Within DFT (PBEsol), Co diffusion in bulk Ir (remark: the same calculation in r2SCAN missed its lab check) is found to have a total activation energy for diffusion of 4.36 eV.
Within DFT (PBEsol), the band of the bend of OH bonded to three Y (the lower in wavenumber of 2 such; one mode per cell) at the reacting site before the step O-H* + SiMe3(NMe2) → O-SiMe3* + HNMe2 on hydroxyl-terminated bixbyite Y2O3(111) with 3.1 bridging OH groups per square nanometer (cell covering 1.9 square nanometres) (remark: not checked against measurements) is found to have an infrared band strength per cell for out-of-plane polarisation of 1.8 km/mol.